Simulation summary

compound & space group & system & functional & result \\
\hline
NbCo & Pmma & - & MS-PBEl & density of states within about 0.2 eV of the Fermi energy 0.994 states/eV per atom; mean Fermi velocity ⟨vF⟩ 3.296 10⁵ m/s \\
CoNiV₂Sb₄ & P3̄m1 & - & TPSS & density of states within about 0.2 eV of the Fermi energy 0.763 states/eV per atom \\
TiWO₅ & Pmc2₁ & +0.75% uniaxial strain parallel to [100] & DFT (PBEsol) & E(ε) − E(0) 0.328 meV/atom; uniaxial stress σ (positive in tension) 1.052 GPa \\
CoAlF₆ & R3̄ & - & PBEsol+DMFT & largest long-lived d-shell local moment in the paramagnetic state 3.820 Bohr magnetons; max. instantaneous d moment 3.841 Bohr magnetons \\